Relaxed structures from a DFT study of an O vacancy near the interface of Al2O3 on In-terminated InAs(001)

They can include metastable forms and reference structures, such as a clean host or a free molecule. Learned potentials proposed many of the starting structures, and made any amorphous part.

A periodic cell (Al62As40H2In48O103), relaxed in r2SCAN:
255
Lattice="12.2171 0 0 0 12.2171 0 -0.1269 -0.2775 28.9809" pbc="T T T"
In 3.309 5.453 0.006
In 2.631 0.353 0.274
In 6.274 8.865 0.508
In 8.954 6.229 0.596
In 11.952 9.103 0.65
In 9.356 11.8 0.785
In 6.078 3.312 0.99
As 1.395 4.263 1.445
As 4.437 7.381 1.618
As 1.487 10.706 1.785
As 4.438 1.505 1.875
As 10.748 1.476 1.86
As 7.39 10.668 2.016
As 10.601 7.488 2.157
As 7.666 4.76 2.333
In 2.989 9.026 3.215
In 2.853 3.035 3.338
In 0.083 5.856 3.286
In -0.002 12.15 3.444
In 5.904 -0.013 3.526
In 9.189 2.932 3.493
In 9.005 9.096 3.496
In 5.86 6.185 3.565
As 1.498 7.506 4.816
As 7.554 1.451 4.947
As 4.386 4.499 4.937
As 10.73 4.474 4.941
As 4.438 10.526 4.896
As 10.622 10.623 4.92
As 1.477 1.472 4.957
As 7.495 7.613 5.037
In 5.985 2.979 6.434
In 9.095 5.99 6.398
In 12.147 9.004 6.372
In 2.974 12.098 6.438
In 12.156 2.941 6.515
In 2.94 6.054 6.494
In 5.997 9.137 6.537
In 9.085 12.118 6.469
As 7.552 4.481 7.932
As 10.612 7.499 7.938
As 1.431 10.558 7.914
As 4.515 1.395 7.96
As 10.603 1.418 7.997
As 1.452 4.478 8.014
As 4.531 7.523 8.01
As 7.562 10.624 8.032
In 3.011 9.105 9.448
In 2.984 2.916 9.481
In 9.05 2.954 9.476
In 12.07 5.941 9.508
In 6.051 5.959 9.522
In 9.077 9.006 9.475
In 12.132 12.063 9.458
In 6.035 -0.076 9.556
As 1.494 7.494 10.86
As 1.434 1.381 10.985
As 4.542 4.373 11.027
As 7.587 7.47 11.044
As 10.625 10.532 10.974
As 7.566 1.467 11.068
As 10.563 4.398 11.081
As 4.493 10.602 11.051
In 2.957 5.958 12.39
In 0.033 9.007 12.381
In 12.092 2.806 12.547
In 6.005 8.984 12.511
In 9.12 12.09 12.473
In 2.977 -0.045 12.556
In 9.11 5.979 12.627
In 6.025 2.905 12.67
As 1.434 4.426 13.937
As 10.855 7.473 13.925
As 7.517 10.617 13.925
As 4.39 7.463 13.958
As 1.426 10.579 13.977
As 10.688 1.202 14.174
As 4.492 1.34 14.232
As 7.495 4.508 14.219
In 9.246 9.14 15.153
In 8.814 2.55 15.34
In 3.162 3.235 15.444
In 0.033 5.908 15.54
In 2.946 9.136 15.499
In 5.738 5.917 15.643
H 8.28 7.693 15.704
In 12.025 11.67 15.726
In 5.938 11.814 15.7
O 7.261 1.273 15.992
O 4.76 10.022 16.154
O 11.039 9.875 16.262
O 4.011 4.902 16.516
O 10.967 5.085 16.828
O 1.417 6.639 17.026
O 6.404 7.446 16.955
O 1.26 0.029 17.202
O 3.787 7.611 17.232
Al 5.174 8.664 17.209
O 2.283 2.632 17.257
O 8.299 9.776 17.256
O 9.042 2.609 17.393
Al 7.988 8.026 17.544
O 1.796 9.568 17.479
Al 3.057 6.006 17.562
O 9.789 7.707 17.627
Al 7.336 1.288 17.745
O 11.496 1.668 17.77
O 8.214 5.311 17.832
Al 9.857 5.942 17.77
Al 10.808 9.155 17.841
O 6.115 -0.017 17.936
Al 0.954 1.617 17.925
Al 1.396 8.017 18.142
Al 1.924 11.098 18.35
O 8.717 0.414 18.464
Al 8.345 3.737 18.522
Al 8.693 10.902 18.522
O 5.741 9.508 18.605
Al 10.039 1.689 18.697
O 6.857 2.761 18.668
Al 2.924 3.124 18.821
O 10.457 10.613 18.785
O 12.051 8.419 18.921
Al 5.169 11.134 18.938
O 3.506 11.437 18.853
O 2.627 4.851 18.994
O 5.496 5.111 19.289
O 7.62 7.658 19.308
O 2.404 7.317 19.406
O 10.053 5.847 19.522
O 1.661 2.114 19.599
O 4.33 2.451 19.645
Al 5.76 3.495 19.792
Al 6.416 6.44 19.797
O 0.829 11.502 19.827
O 9.32 3.045 19.85
O 8.069 10.178 19.964
Al 11.238 11.476 20.106
Al 6.615 9.084 20.182
O 10.697 0.908 20.285
O 0.228 6.155 20.404
O 5.325 7.725 20.401
Al 1.96 5.728 20.457
O 11.673 3.36 20.565
Al 11.153 4.98 20.554
Al 11.669 7.804 20.571
Al 3.613 7.854 20.556
O 5.588 10.684 20.734
Al 9.086 6.572 20.845
O 9.923 8.109 20.993
Al 1.017 2.824 21.098
Al 4.307 1.417 21.161
O 7.49 5.919 21.156
O 3.03 9.366 21.207
Al 10.209 2.359 21.349
Al 1.551 -0.056 21.36
O 3.317 -0.037 21.445
Al 8.973 9.69 21.426
O 6.017 0.993 21.46
O 6.292 3.484 21.502
O 10.628 10.519 21.478
O 3.105 6.524 21.607
O 1.757 4.329 21.659
O 10.127 5.445 21.935
O 7.398 8.723 21.919
Al 4.128 10.602 21.868
O 0.309 8.307 21.969
O 0.865 1.391 22.107
O 8.838 1.6 22.222
O 3.651 2.585 22.248
Al 6.649 11.708 22.178
Al 1.696 9.352 22.446
O 0.855 10.939 22.397
O 8.305 11.069 22.403
Al 7.187 2.209 22.549
Al 7.03 5.209 22.695
Al 4.945 3.48 22.842
O 11.006 3.007 22.993
O 5.238 5.197 22.951
Al 11.44 10.791 23.038
Al 4.039 6.469 23.074
O 5.383 10.945 23.131
O 8.046 3.927 23.324
O 4.845 7.959 23.308
Al 9.002 0.184 23.426
Al 1.655 4.678 23.445
Al 6.571 8.18 23.378
O 10.868 0.221 23.468
O 0.286 5.722 23.536
O 2.996 10.44 23.519
Al 12.095 1.71 23.628
Al 10.769 5.074 23.58
O 7.191 0.603 23.679
O 1.828 8.284 23.813
O 5.975 2.651 23.929
O 7.25 6.581 23.89
Al 0.06 7.59 23.852
O 1.192 3.192 24.21
O 10.532 6.833 24.23
O 11.484 9.452 24.163
O 3.04 5.593 24.297
Al 4.228 11.37 24.345
O 4.316 0.741 24.925
Al 8.351 3.668 25.012
O 6.595 9.064 24.97
O 8.906 11.424 24.999
Al 6.314 1.302 25.121
Al 2.526 9.356 25.064
O 0.545 1.038 25.232
O 10.006 4.339 25.176
Al 7.456 10.518 25.511
O 8.122 2.082 25.746
Al 7.097 6.35 25.676
O 0.435 7.741 25.716
O 4.183 10.265 25.699
Al 1.314 2.583 25.844
Al 3.494 6.337 25.892
Al 10.217 6.954 25.938
Al 11.861 9.394 25.918
O 1.312 10.348 25.94
O 7.167 4.601 26.03
O 3.353 8.064 25.95
Al 5.08 8.577 26.029
O 5.373 6.733 26.084
O 6.352 11.784 26.077
O 8.506 7.091 26.38
Al 0.555 11.918 26.399
Al 4.011 1.438 26.522
O 5.557 2.217 26.502
O 11.254 11.049 26.504
O 2.761 2.527 26.713
Al 10.891 4.16 26.736
Al 9.56 11.315 26.66
O 10.525 8.498 26.763
O 0.215 3.375 26.916
O 11.321 5.856 26.92
O 8.309 10.059 26.974
O 2.327 5.791 27.081
Al 0.709 6.716 27.133
Al 5.065 11.036 27.061
Al 6.243 3.627 27.231
Al 8.659 1.982 27.482
O 5.497 9.412 27.611
O 4.003 0.041 27.674
O 10.105 2.929 27.714
O 9.095 0.321 27.819
Al 9.039 8.682 27.769
O 0.908 0.516 27.925
H 9.146 5.12 28.113
O 7.342 2.76 28.338
O 5.082 4.301 28.381
O 0.823 7.643 28.549
In 12.04 2.248 28.773
O 7.964 7.788 28.873
O 10.042 9.797 28.909

A periodic cell (Al62As40H2In48O103, charge +2), relaxed in HSE06:
255
Lattice="12.2171 0 0 0 12.2171 0 -0.1269 -0.2775 28.9809" pbc="T T T"
In 2.613 0.104 0.365
In 6.313 8.905 0.447
In 8.879 6.211 0.511
In 2.394 6.255 0.453
In 6.162 2.527 0.568
In 9.179 11.926 0.603
In 11.774 9.025 0.689
As 1.135 4.254 1.577
As 4.416 7.494 1.656
As 7.373 4.5 1.821
As 1.373 10.541 1.829
As 4.265 1.419 1.942
As 10.701 1.376 1.907
As 7.389 10.652 2.02
As 10.446 7.402 2.2
In 9.016 2.973 3.281
In 2.764 3.089 3.338
In 2.957 9.008 3.321
In 12.086 5.777 3.401
In 5.831 5.968 3.368
In 8.923 9.071 3.511
In 5.81 12.107 3.507
In 12.167 12.075 3.473
As 7.486 1.428 4.84
As 1.401 7.442 4.815
As 1.423 1.44 4.93
As 10.506 4.369 4.94
As 4.351 4.468 4.917
As 7.383 7.472 4.908
As 10.55 10.573 4.933
As 4.369 10.498 4.963
In 5.946 2.921 6.394
In 8.966 5.955 6.395
In 12.077 8.962 6.382
In 8.989 12.102 6.421
In 12.036 2.859 6.466
In 2.875 6.006 6.474
In 5.937 8.994 6.483
In 2.891 12.09 6.461
As 4.459 1.376 7.944
As 1.351 4.418 7.944
As 7.465 4.432 7.935
As 10.527 7.446 7.909
As 1.362 10.52 7.913
As 10.506 1.364 7.983
As 4.449 7.467 8.006
As 7.481 10.551 7.951
In 2.902 2.896 9.448
In 9.009 8.979 9.443
In 2.945 9.067 9.447
In 8.986 2.921 9.477
In 5.972 5.915 9.527
In 12.011 5.898 9.474
In 12.048 12.02 9.451
In 5.975 12.081 9.506
As 1.424 7.448 10.84
As 1.362 1.356 10.957
As 7.496 1.411 11.029
As 4.442 4.35 11.014
As 7.528 7.442 11.017
As 10.557 10.479 10.96
As 4.435 10.576 11.025
As 10.512 4.373 11.065
In 2.876 5.936 12.409
In -0.033 8.952 12.376
In 9.046 12.04 12.449
In 2.916 -0.062 12.533
In 12.048 2.793 12.548
In 5.96 8.97 12.493
In 5.953 2.87 12.62
In 9.073 5.973 12.615
As 4.322 7.476 13.933
As 1.379 10.542 13.947
As 7.475 10.575 13.929
As 1.378 4.401 13.974
As 10.812 7.442 13.954
As 10.616 1.169 14.127
As 4.444 1.318 14.197
As 7.427 4.488 14.157
In 9.226 9.14 15.189
In 8.722 2.511 15.286
In 3.165 3.23 15.446
In 2.914 9.149 15.515
In 0.005 5.895 15.609
In 5.72 5.965 15.591
H 8.295 7.676 15.728
In 11.994 11.665 15.69
In 5.895 11.799 15.695
O 7.19 1.254 15.971
O 4.715 10.029 16.169
O 11.001 9.903 16.289
O 4.019 4.926 16.455
O 6.378 7.489 16.895
O 10.994 5.144 16.965
O 1.422 6.639 17.055
O 1.214 0.023 17.171
Al 5.141 8.676 17.233
O 2.366 2.615 17.279
O 8.973 2.611 17.323
O 3.752 7.623 17.254
O 8.237 9.798 17.258
Al 3.067 5.991 17.533
Al 7.957 8.044 17.544
O 1.765 9.561 17.471
Al 7.289 1.294 17.728
O 11.498 1.733 17.669
O 9.767 7.747 17.667
O 6.057 -0.003 17.929
Al 0.956 1.636 17.866
O 8.234 5.342 17.901
Al 9.856 5.991 17.877
Al 10.827 9.154 17.871
Al 1.437 8.009 18.188
Al 1.877 11.1 18.332
O 8.703 0.419 18.405
Al 8.296 3.73 18.482
Al 8.672 10.908 18.52
Al 10.034 1.706 18.594
O 6.784 2.777 18.625
O 5.658 9.532 18.643
O 10.426 10.59 18.821
Al 2.935 3.127 18.88
Al 5.1 11.166 18.939
O 3.437 11.446 18.876
O 2.644 4.869 18.976
O 12.068 8.415 18.959
O 5.533 5.165 19.33
O 7.547 7.734 19.284
O 1.632 2.088 19.543
O 2.415 7.354 19.499
O 10.078 5.958 19.629
O 9.321 3.028 19.757
O 0.808 11.483 19.821
O 4.283 2.606 19.909
Al 5.804 3.557 19.858
Al 6.441 6.484 19.873
O 8.029 10.251 19.996
Al 11.224 11.481 20.11
O 10.738 0.93 20.186
Al 6.595 9.106 20.18
O 11.638 3.394 20.474
Al 2.01 5.717 20.477
O 0.272 6.155 20.483
O 5.333 7.76 20.494
Al 11.172 5.02 20.591
Al 11.701 7.814 20.62
Al 3.622 7.865 20.667
O 5.553 10.753 20.755
Al 0.933 2.78 20.996
Al 9.148 6.595 21.018
O 9.951 8.152 21.101
Al 10.245 2.369 21.233
O 7.523 6.039 21.243
Al 1.574 -0.052 21.317
O 3.075 9.402 21.311
O 6.099 1.094 21.441
Al 4.373 1.578 21.412
O 6.654 3.592 21.396
O 3.335 0.09 21.484
Al 8.94 9.752 21.459
O 10.592 10.587 21.528
O 1.807 4.189 21.577
O 3.138 6.486 21.675
O 7.396 8.795 21.94
Al 4.099 10.717 21.931
O 10.139 5.39 22.008
O 0.378 8.284 22.027
Al 6.599 11.714 21.997
O 0.867 1.389 22.058
O 8.916 1.603 22.11
Al 7.306 2.27 22.381
O 0.885 10.951 22.389
O 8.223 11.19 22.421
Al 1.733 9.377 22.533
Al 7.038 5.046 22.637
O 3.938 2.519 22.755
O 11.062 3.018 22.927
O 5.33 5.112 23.015
Al 11.475 10.816 23.061
O 5.365 11.211 23.141
Al 4.079 6.352 23.152
Al 9.005 0.294 23.366
Al 1.665 4.478 23.362
Al 6.639 8.092 23.375
O 10.893 0.259 23.465
O 7.842 3.717 23.512
O 0.394 5.637 23.5
O 4.905 7.842 23.452
Al -0.089 1.69 23.611
Al 10.871 4.974 23.608
O 3.032 10.518 23.596
O 7.201 1.03 23.755
Al 4.498 3.743 23.77
Al 0.18 7.505 23.822
O 7.382 6.526 23.893
O 1.956 8.255 23.857
O 3.191 5.035 24.106
O 10.678 6.759 24.248
O 11.582 9.45 24.164
O 1.097 3.087 24.251
Al 4.246 11.491 24.42
O 6.709 9.172 24.858
O 8.938 11.558 24.921
O 5.541 3.072 25.021
Al 2.698 9.257 25.137
O 0.641 0.9 25.228
Al 8.347 3.638 25.169
O 10.036 4.215 25.186
O 4.54 0.755 25.274
Al 6.388 1.322 25.308
Al 7.56 10.576 25.47
Al 7.332 6.437 25.695
O 0.502 7.687 25.701
O 4.305 10.276 25.69
Al 1.277 2.461 25.884
Al 12.012 9.35 25.894
Al 10.428 6.974 25.951
Al 5.274 8.65 25.963
O 1.483 10.236 26.044
O 7.936 2.134 26.054
O 3.573 7.978 26.05
O 7.332 4.714 26.16
O 5.76 6.985 26.244
O 6.519 11.831 26.179
O 8.733 7.224 26.356
O 11.417 10.958 26.404
Al 0.703 11.83 26.435
Al 9.762 11.317 26.481
Al 5.785 3.876 26.586
O 2.734 2.433 26.713
Al 3.957 6.336 26.654
Al 10.842 4.096 26.799
O 8.53 10.074 26.836
Al 4.074 1.469 26.854
O 11.435 5.751 26.867
O 10.77 8.448 26.922
O 0.065 3.104 26.968
Al 0.721 6.702 27.123
Al 5.157 11.079 27.064
O 4.667 4.917 27.277
O 2.314 5.975 27.286
O 5.544 2.304 27.438
O 9.703 0.346 27.647
Al 8.708 1.785 27.643
O 5.645 9.492 27.588
Al 9.114 8.662 27.711
O 4.031 -0.056 27.821
O 9.916 3.036 27.865
O 0.957 0.41 28.009
H 9.349 5.316 28.019
O 0.741 7.386 28.743
In 11.822 2.046 28.765
O 7.953 7.784 28.789
O 7.71 1.238 28.967
O 9.957 9.777 28.969

A periodic cell (Al62As40H2In48O103, charge +2), relaxed in HSE06:
255
Lattice="12.2171 0 0 0 12.2171 0 -0.1269 -0.2775 28.9809" pbc="T T T"
O 8.125 8.161 0.001
In 2.68 0.337 0.234
In 6.234 8.874 0.408
In 8.883 6.265 0.606
In 11.874 9.168 0.778
In 9.285 11.806 0.786
In 6 3.324 0.932
As 1.439 4.347 1.4
As 4.417 7.395 1.576
As 1.483 10.752 1.799
As 10.703 1.448 1.905
As 4.404 1.508 1.88
As 7.355 10.632 2.023
As 10.524 7.483 2.204
As 7.604 4.731 2.317
In 0.067 5.875 3.241
In 2.99 9.035 3.175
In 2.825 3.067 3.313
In 5.898 -0.029 3.502
In 9.156 2.958 3.495
In 5.821 6.176 3.532
In 8.946 9.105 3.531
In -0.007 12.172 3.481
As 1.495 7.511 4.78
As 7.534 1.45 4.933
As 4.369 4.498 4.929
As 10.731 4.485 4.915
As 4.416 10.532 4.883
As 10.606 10.62 4.92
As 1.471 1.506 4.96
As 7.447 7.593 5.035
In 5.977 2.985 6.422
In 9.087 5.997 6.375
In 12.139 9.002 6.353
In 2.959 12.108 6.422
In 12.136 2.956 6.512
In 2.922 6.053 6.474
In 5.969 9.132 6.524
In 9.062 12.117 6.461
As 4.506 1.398 7.95
As 7.559 4.476 7.914
As 10.608 7.498 7.922
As 1.425 10.557 7.895
As 10.583 1.421 7.979
As 1.433 4.494 8.009
As 4.505 7.524 7.996
As 7.542 10.615 8.018
In 2.993 9.102 9.443
In 12.112 12.06 9.435
In 6.019 -0.083 9.546
In 2.973 2.926 9.467
In 9.043 2.95 9.477
In 6.052 5.966 9.488
In 12.073 5.965 9.518
In 9.077 9.01 9.463
As 1.484 7.521 10.886
As 1.42 1.379 10.958
As 4.532 4.401 10.997
As 7.587 7.465 11.024
As 10.628 10.525 10.968
As 4.477 10.596 11.047
As 7.565 1.443 11.054
As 10.567 4.4 11.069
In 2.968 5.984 12.395
In 0.048 9.048 12.427
In 2.922 -0.075 12.547
In 12.095 2.806 12.543
In 5.996 8.967 12.496
In 9.117 12.066 12.474
In 6.015 2.91 12.611
In 9.125 5.99 12.616
As 1.46 4.423 13.919
As 10.887 7.464 13.927
As 7.544 10.551 13.923
As 4.38 7.492 13.991
As 1.383 10.636 14.075
As 10.713 1.17 14.152
As 4.457 1.357 14.159
As 7.502 4.479 14.158
In 9.293 9.105 15.191
In 8.824 2.518 15.282
In 3.141 3.206 15.458
In 0.094 5.913 15.545
In 5.766 5.874 15.592
In 2.94 9.184 15.56
In 5.912 11.834 15.558
H 8.362 7.615 15.694
O 7.274 1.246 15.906
In 12.015 11.744 15.93
O 11.092 9.881 16.306
O 4.732 10.049 16.279
O 4.033 4.875 16.477
O 11.089 5.004 16.815
O 6.464 7.379 16.886
O 1.454 6.649 17.064
Al 5.233 8.58 17.169
O 1.493 -0.014 17.31
O 9.093 2.517 17.335
O 2.251 2.637 17.279
O 3.833 7.568 17.279
O 8.44 9.652 17.262
Al 3.094 5.979 17.527
Al 8.052 7.893 17.537
O 1.85 9.534 17.547
O 9.872 7.609 17.623
Al 7.295 1.239 17.655
O 11.504 1.309 17.704
O 8.296 5.212 17.673
Al 9.934 5.836 17.722
O 5.966 0.028 17.769
Al 10.826 9.104 17.865
Al 0.974 1.543 17.958
Al 1.433 7.99 18.229
O 8.638 0.319 18.401
Al 8.353 3.664 18.433
O 6.818 2.729 18.549
O 5.953 9.429 18.491
Al 8.762 10.816 18.506
Al 1.985 11.009 18.489
Al 10.005 1.558 18.647
Al 5.268 11.011 18.733
O 10.511 10.594 18.796
Al 2.865 3.154 18.851
O 2.643 4.888 18.987
O 12.082 8.434 18.985
O 3.589 11.02 19.237
O 5.562 5.088 19.315
O 7.678 7.513 19.332
O 10.019 5.731 19.476
O 2.413 7.371 19.543
O 1.582 2.143 19.596
O 4.26 2.502 19.721
Al 5.777 3.453 19.75
O 9.22 2.886 19.784
Al 6.374 6.428 19.928
O 8.163 10.066 19.927
O 0.842 11.499 19.871
Al 6.677 9.053 20.147
Al 11.244 11.428 20.15
O 10.664 0.856 20.27
O 0.246 6.19 20.419
O 5.313 7.785 20.371
O 11.553 3.374 20.474
Al 1.984 5.739 20.474
O 5.759 10.717 20.522
Al 11.163 5.034 20.584
Al 9.05 6.592 20.715
Al 11.713 7.838 20.656
Al 3.62 7.851 20.732
O 9.94 8.1 20.973
Al 0.855 2.826 21.066
Al 4.086 10.782 21.191
Al 4.263 1.556 21.284
Al 10.126 2.334 21.296
O 7.467 6.006 21.283
Al 1.466 -0.029 21.428
O 3.214 0.123 21.427
O 5.923 0.889 21.437
O 6.337 3.357 21.438
O 3.024 9.375 21.388
Al 8.972 9.654 21.439
O 10.622 10.473 21.528
O 1.665 4.286 21.628
O 3.198 6.403 21.642
O 10.139 5.581 21.883
O 7.327 8.775 21.928
O 0.783 1.421 22.118
O 0.344 8.291 22.108
Al 6.552 11.55 22.137
O 8.771 1.591 22.25
Al 7.079 1.953 22.366
O 0.795 10.923 22.396
O 8.274 11.057 22.354
O 3.829 2.696 22.487
Al 1.742 9.392 22.688
O 5.063 10.865 22.796
O 10.891 2.965 22.9
Al 5.217 3.559 22.889
Al 7.186 5.58 22.95
O 5.401 5.248 23.132
Al 11.419 10.773 23.094
Al 4.037 6.378 23.191
O 4.775 7.908 23.324
Al 8.947 0.148 23.409
Al 1.471 4.651 23.402
Al 6.442 8.366 23.433
O 10.814 0.197 23.465
O 8.444 4.531 23.486
O 0.108 5.706 23.535
O 7.053 0.437 23.642
Al 11.986 1.732 23.638
Al 10.416 5.058 23.589
Al -0.093 7.545 23.815
O 2.664 10.531 23.825
O 6.441 2.773 23.877
O 1.826 8.206 24.049
O 7.245 6.904 24.101
O 0.984 3.182 24.21
O 2.775 5.65 24.234
Al 4.147 11.347 24.18
O 10.438 6.858 24.325
O 11.551 9.428 24.254
O 4.438 0.718 24.799
O 6.465 9.35 24.921
Al 8.27 3.71 25.012
O 8.886 11.501 25.016
Al 6.386 1.329 25.11
O 0.45 1.026 25.285
O 10.008 4.24 25.295
Al 2.565 9.526 25.282
Al 2.242 6.871 25.49
Al 7.428 10.64 25.558
O 4.205 10.377 25.695
O 8.113 2.1 25.756
Al 1.185 2.598 25.846
O 0.504 7.555 25.85
Al 7.178 6.53 25.878
O 7.145 4.716 26.046
Al 10.26 6.942 26.042
O 3.357 8.119 26.041
Al 11.893 9.414 26.016
Al 5.073 8.655 26.2
O 1.276 10.322 26.232
O 6.425 11.951 26.205
Al 3.98 1.525 26.321
O 5.48 2.391 26.293
Al 0.506 -0.254 26.515
O 11.22 11.076 26.524
O 2.7 2.555 26.556
O 5.784 7.152 26.615
O 8.629 7.185 26.566
Al 9.54 11.363 26.673
Al 10.813 4.102 26.836
O 10.671 8.467 26.882
O 8.353 10.05 26.936
O 0.14 3.322 27.025
O 2.041 5.873 27.023
Al 5.047 11.22 27.025
O 11.175 5.804 27.119
Al 6.151 3.723 27.171
Al 0.484 6.656 27.433
Al 8.584 2.001 27.504
O 3.932 0.204 27.576
O 5.413 9.665 27.719
O 9.045 0.34 27.849
Al 9.064 8.678 27.776
O 10.026 2.925 27.874
O 0.873 0.574 28.043
H 8.918 5.071 28.161
O 7.196 2.754 28.267
O 4.979 4.298 28.371
In 3.155 5.34 28.751
O 0.724 7.585 28.809
In 11.963 2.291 28.889
O 10.039 9.843 28.926
